Computed values

CsCl-type CoSi in Pm3̄m, cubic (-0.5% strain applied along the [111] axis) was studied in GGA-PBEsol, where its density of states within about 0.2 eV of the Fermi energy equals 0.900 states/eV per atom, its avg. Fermi velocity vF equals 2.448 10⁵ m/s, its DOS spin polarization near EF equals -54.13 %, its largest local magnetic moment (spin contribution) equals 0.470 μ_B, its total energy per atom referenced to zero strain equals 0.190 meV/atom and its applied uniaxial stress (σ > 0 for tension) equals -1.073 GPa. Within MS-PBEl, Zr₄Ta₃Hf in Cmmm, orthorhombic (remark: doubtful: it includes the strain energy of another functional's geometry) is found to have a formation enthalpy of 0.2 eV/atom. Ga₄Ti₂Er in I4/mmm, tetragonal was studied in OFR2, where its largest local magnetic moment (spin contribution) equals 2.676 μ_B. Pd₅VAs in P4/mmm, tetragonal was studied in PET-OMat-S (machine-learned potential), where its minimum optical phonon frequency ω_min at the Γ point (imaginary modes negative) equals 90.53 cm⁻¹.